r2SCAN+rVV10 run on Se4 Si1 V4 in Pbam, No. 55 finished: magnetic moment = 0.00 Bohr magnetons per atom
r2SCAN+U+rVV10 run on Cl9 Na1 Rb3 V2 in C2/m, No. 12 finished: magnetic moment = 0.00 Bohr magnetons per atom
r2SCAN+rVV10 run on C₂H₈MnN₁₀ in P2₁, No. 4 finished: magnetic moment = 0.00 Bohr magnetons per atom
DFT-r2SCAN run on Cu3 Mn1 Na1 S4 in P4̄3m, No. 215 finished: magnetic moment = 0.33 Bohr magnetons per atom
DFT-r2SCAN run on C36 TaCo2 in P63/mmc finished: magnetic moment = 1.09 Bohr magnetons per atom
r2SCAN+rVV10 run on K3 Te6 Tl1 U2 in C2/m, No. 12 finished: magnetic moment = 0.00 Bohr magnetons per atom
DFT-r2SCAN run on TaCrGe in Pnma finished: magnetic moment = 0.00 Bohr magnetons per atom
DFT-r2SCAN run on Co2 Cr1 V1 in P4/mmm, No. 123 finished: magnetic moment = 1.22 Bohr magnetons per atom
r2SCAN+U+rVV10 run on Br2 F1 I1 Mn2 in P3m1, No. 156 finished: magnetic moment = 0.00 Bohr magnetons per atom
DFT-r2SCAN run on SrCuF5 in C2/c finished: magnetic moment = 0.00 Bohr magnetons per atom
r2SCAN+U run on B7 Br1 Co3 O13 in F222, No. 22 finished: magnetic moment = 0.00 Bohr magnetons per atom
r2SCAN+U run on Ba2GaUO6 in Fm-3m finished: magnetic moment = 0.00 Bohr magnetons per atom